Crystal  Space group  Functional  Enthalpy of formation [eV atom⁻¹]  experiment
Rh2Sc3  No. 123  r2SCAN  -0.84  -
Mn(H2PO4)2·2H2O  P21/c  r²SCAN+U+rVV10  -1.68  -
LiCuCl4  P21/c  r²SCAN+rVV10  -1.10  -
SnBi3Se6  No. 11  r²SCAN+rVV10  -0.36  -
CoCs3Br5  No. 140  r²SCAN+U+rVV10  -1.64  -
V2Hf2C3  No. 12  r2SCAN  -0.84  -
Au4Rb3Fr  No. 166  r2SCAN  -0.29  -
In2Hf8C3N3  No. 164  r2SCAN  -1.24  -
Al2Pd3La2  No. 63  r2SCAN  -0.88  -
CrBeCsS3  No. 63  r2SCAN  -1.24  -
TmSm2Tl3Se6  No. 12  r²SCAN+rVV10  -1.60  -
FeSbP4O14  No. 33  r²SCAN+U  -2.21  -
V2CrIr2CuAl2  P-4m2  r2SCAN  -0.54  -
As2Se2S  P-1  r²SCAN+rVV10  -0.06  -
Cr7W  No. 166  r2SCAN  0.08  -
Rh3HfSi2  No. 12  r2SCAN  -0.93  -
Ag5Mg4Ca  No. 123  r2SCAN  -0.21  -
La4PS3  I4/mmm  r²SCAN+rVV10  -2.34  -
Al3Zn2Y2  No. 63  r2SCAN  -0.46  -
(H3O)Sc(H5O2)F5·2H2O  No. 7  r²SCAN+rVV10  -1.76  -
SnPd2S3  No. 164  r2SCAN  -0.38  -
MgSeO3·6H2O  No. 146  r²SCAN+rVV10  -1.25  formation enthalpy -2704.4 kJ/mol for MgSeO3(H2O)6 (298 K)
ScTiPd4  Cmcm  r2SCAN  -0.73  -
TaPd4Zn5  P4/mmm  r2SCAN  -0.46  -